Simulation summary

Q: What does the study of doping limits (r2SCAN, against HSE06's band edges) give for Cu2GaAlO4 (C2/c)?
A: The p-type dopability limit above the valence band edge is -0.75 eV and the E_CBM − E_pin for n-type doping is 1.20 eV.

Task: estimate the the study of doping limits (r2SCAN+rVV10, against HSE06's band edges) result for NaSbO2 (sodium antimonite) (C2/c).
Answer: p-type dopability limit above the valence band edge 0.97 eV, E_CBM − E_pin for n-type doping 0.27 eV and lesser of the p-type doping limit above EV and the n-type doping limit below EC 0.27 eV

Q: What does the study of doping limits (r2SCAN, against HSE06's band edges) give for Zn2PI (I-42d)?
A: The p-type dopability limit above the valence band edge is 0.54 eV, the E_CBM − E_pin for n-type doping is 0.92 eV and the lesser of the p-type doping limit above EV and the n-type doping limit below EC is 0.54 eV.

Task: estimate the the study of doping limits (r2SCAN, against HSE06's band edges) result for mercury zinc selenide (Hg3ZnSe4) (I-42m).
Answer: p-type dopability limit above the valence band edge -0.05 eV and E_CBM − E_pin for n-type doping -0.85 eV

Task: estimate the the study of doping limits (r2SCAN+rVV10, against HSE06's band edges) result for TlCl (thallium chloride) (I4_1/amd).
Answer: p-type dopability limit above the valence band edge -0.18 eV and E_CBM − E_pin for n-type doping 0.37 eV

Q: What does the study of doping limits (r2SCAN, against HSE06's band edges) give for Cu3PSe2S2 (Fmm2)?
A: The p-type dopability limit above the valence band edge is -0.99 eV and the E_CBM − E_pin for n-type doping is 0.67 eV.

Task: estimate the the study of doping limits (r2SCAN, against HSE06's band edges) result for Zn2Mo3O8 (P63mc).
Answer: p-type dopability limit above the valence band edge 0.66 eV and E_CBM − E_pin for n-type doping -0.14 eV

Q: What does the study of doping limits (r2SCAN+rVV10, against HSE06's band edges) give for Li2MgSiTe4 (I-4)?
A: The p-type dopability limit above the valence band edge is 0.79 eV, the E_CBM − E_pin for n-type doping is 1.04 eV and the lesser of the p-type doping limit above EV and the n-type doping limit below EC is 0.79 eV.

Q: What does the study of doping limits (r2SCAN, against HSE06's band edges) give for In3GaO6 (R-3)?
A: The p-type dopability limit above the valence band edge is 1.09 eV and the E_CBM − E_pin for n-type doping is -1.77 eV.

Task: estimate the the study of doping limits (r2SCAN+rVV10, against HSE06's band edges) result for chalcopyrite InAlAs2 (I-42d).
Answer: p-type dopability limit above the valence band edge -0.36 eV and E_CBM − E_pin for n-type doping -0.42 eV

Q: What does the study of doping limits (r2SCAN, against HSE06's band edges) give for magnesium thorium sulfide (Mg2ThS4) (Pnma)?
A: The p-type dopability limit above the valence band edge is 0.23 eV, the E_CBM − E_pin for n-type doping is -0.64 eV and the larger of the doping-limit offsets EC − E_lim(n) and E_lim(p) − EV is 0.23 eV.

Q: What does the study of doping limits (r2SCAN, against HSE06's band edges) give for β-cadmium orthotellurate?
A: The p-type dopability limit above the valence band edge is 0.86 eV and the E_CBM − E_pin for n-type doping is -1.27 eV.

Q: What does the study of doping limits (r2SCAN+rVV10, against HSE06's band edges) give for BiSiTe3 (R-3)?
A: The p-type dopability limit above the valence band edge is -0.35 eV.

Task: estimate the the study of doping limits (r2SCAN+rVV10, against HSE06's band edges) result for BaSnS3 (Pnma).
Answer: p-type dopability limit above the valence band edge 0.22 eV, E_CBM − E_pin for n-type doping -0.49 eV and larger of the doping-limit offsets EC − E_lim(n) and E_lim(p) − EV 0.22 eV

Q: What does the study of doping limits (r2SCAN+rVV10, against HSE06's band edges) give for Mg4SnGe11Se24 (P312)?
A: The p-type dopability limit above the valence band edge is 0.63 eV and the E_CBM − E_pin for n-type doping is -0.40 eV.

Q: What does the study of doping limits (r2SCAN, against HSE06's band edges) give for Ba3GeI2 (C2/m)?
A: The p-type dopability limit above the valence band edge is 0.01 eV and the E_CBM − E_pin for n-type doping is -0.80 eV.

Task: estimate the the study of doping limits (r2SCAN+rVV10, against HSE06's band edges) result for potassium palladium arsenide (K6PdAs2) (R-3m).
Answer: p-type dopability limit above the valence band edge -0.14 eV

Q: What does the study of doping limits (r2SCAN+rVV10, against HSE06's band edges) give for tungsten molybdenum sulfide (WMoS4) (P-6m2)?
A: The p-type dopability limit above the valence band edge is -1.69 eV and the E_CBM − E_pin for n-type doping is -1.16 eV.

Q: What does the study of doping limits (r2SCAN, against HSE06's band edges) give for Bi2SiO5 (Cmc21)?
A: The p-type dopability limit above the valence band edge is 1.23 eV.

Task: estimate the the study of doping limits (r2SCAN+rVV10, against HSE06's band edges) result for Bi2Ge2S5 (P-3m1).
Answer: p-type dopability limit above the valence band edge 0.78 eV

Task: estimate the the study of doping limits (r2SCAN+rVV10, against HSE06's band edges) result for Ir2Sb3As3 (R-3).
Answer: p-type dopability limit above the valence band edge -1.09 eV and E_CBM − E_pin for n-type doping -0.17 eV

Q: What does the study of doping limits (r2SCAN, against HSE06's band edges) give for KAlSe2 (I4/mcm)?
A: The p-type dopability limit above the valence band edge is -0.32 eV and the E_CBM − E_pin for n-type doping is 1.49 eV.

Q: What does the study of doping limits (r2SCAN+rVV10, against HSE06's band edges) give for Al8Sb2Te9 (P2_1)?
A: The p-type dopability limit above the valence band edge is 0.77 eV, the E_CBM − E_pin for n-type doping is 0.45 eV and the lesser of the p-type doping limit above EV and the n-type doping limit below EC is 0.45 eV.

Q: What does the study of doping limits (r2SCAN, against HSE06's band edges) give for zinc molybdenum nitride (ZnMoN2) (R3m)?
A: The p-type dopability limit above the valence band edge is -0.46 eV and the E_CBM − E_pin for n-type doping is 0.97 eV.

Q: What does the study of doping limits (r2SCAN, against HSE06's band edges) give for thallium indium oxide (Tl3InO6) (Ia-3)?
A: The p-type dopability limit above the valence band edge is 1.08 eV and the E_CBM − E_pin for n-type doping is -2.45 eV.

Task: estimate the the study of doping limits (r2SCAN+rVV10, against HSE06's band edges) result for NiAs-type magnesium telluride (P6_3/mmc).
Answer: p-type dopability limit above the valence band edge -0.30 eV and E_CBM − E_pin for n-type doping -0.52 eV

Q: What does the study of doping limits (r2SCAN, against HSE06's band edges) give for RbIn4As3Te2 (P-4m2)?
A: The p-type dopability limit above the valence band edge is 0.08 eV and the E_CBM − E_pin for n-type doping is -0.85 eV.

Q: What does the study of doping limits (r2SCAN, against HSE06's band edges) give for CsYSeS (P2_1/m)?
A: The p-type dopability limit above the valence band edge is -0.16 eV and the E_CBM − E_pin for n-type doping is -0.65 eV.

Task: estimate the the study of doping limits (r2SCAN, against HSE06's band edges) result for potassium sodium tantalum oxide (KNaTa2O6) (R3m).
Answer: p-type dopability limit above the valence band edge 1.05 eV and E_CBM − E_pin for n-type doping -0.75 eV

Q: What does the study of doping limits (r2SCAN, against HSE06's band edges) give for indium gallium nitride (InGaN2) (P-4m2)?
A: The p-type dopability limit above the valence band edge is 0.05 eV.

Task: estimate the the study of doping limits (r2SCAN+rVV10, against HSE06's band edges) result for ZnAlPSe (P3m1).
Answer: p-type dopability limit above the valence band edge 0.76 eV, E_CBM − E_pin for n-type doping 0.84 eV and lesser of the p-type doping limit above EV and the n-type doping limit below EC 0.76 eV

Task: estimate the the study of doping limits (r2SCAN, against HSE06's band edges) result for NdHoSiO4Te (Pbcm).
Answer: p-type dopability limit above the valence band edge 0.16 eV and E_CBM − E_pin for n-type doping 0.88 eV